Simulation summary

Ba₂As, (100) surface slab, about 10 Å thick
functional: r2SCAN meta-GGA
computed energy band gap: 0.0 eV

GaPtZrLi in F-43m, neutral gallium on the zirconium site (Ga_Zr), 32-atom cell
functional: HSE06 hybrid DFT
computed largest gap near E_F: 0.892 eV
computed highest occupied to lowest unoccupied eigenvalue gap: 0.000 eV

β-Co₂As₂O₇ in C2/m, (110) facet, 14.9 Å film
functional: HSE06 hybrid DFT
magnetic moment per atom: 0.5 μ_B/atom

HfSnS4 in P-3m1, neutral Hf vacancy, 36-atom cell, from the pure elements
functional: MACE-MPA-0+D3(BJ) (machine-learned potential)
formation enthalpy: 6.8 eV

YNaSSe in R3m, (11-20) facet, 8.0 Å film
functional: HISS
remark: doubtful: it includes the strain energy of another functional's geometry
specific surface energy: 0.8 J m⁻²

ZnCu₄La₅ in P4/mmm, (110) facet, 7.6 Å film
functional: HSE06 hybrid DFT
computed energy band gap: 0.0 eV

AlWMoNb₃ in Cm
functional: r2SCAN meta-GGA
volume: 17 A^3/atom

W3Mo2S7Se3 in Cm, P substituting for S (site 5 of 7), 1 in 14
functional: optB88-vdW
remark: doubtful: it includes the strain energy of another functional's geometry
substitution energy E_sub: 1.8 eV

trirutile Ta₂MgO₆, copper on the magnesium site (Cu_Mg), 1 in 4
functional: SevenNet-l3i5 (machine-learned potential)
substitution energy E_sub: 5.2 eV

MgLa2 in Cmcm, (001) surface, 5.7 Å film
functional: r2SCAN+SOC
remark: doubtful: the cells may differ in a second way, such as a distortion that only some of them made, so their differences needn't come from the stated change
work function Φ: 3.2 eV

Hf₂Se₃ in P2₁/m, (110) facet, 12.7 Å film
functional: HSE06 hybrid DFT
remark: doubtful: it includes the strain energy of another functional's geometry
specific surface energy: 1.3 J m⁻²

In₃Ag₃Mg in R-3
functional: r2SCAN meta-GGA
unit-cell parameter a: 8.018 angstrom
c lattice constant: 16.73 angstrom
ρ_calc: 7.406 g cm⁻³
mean nearest-neighbour distance: 2.788 angstrom
smallest interatomic separation: 2.782 angstrom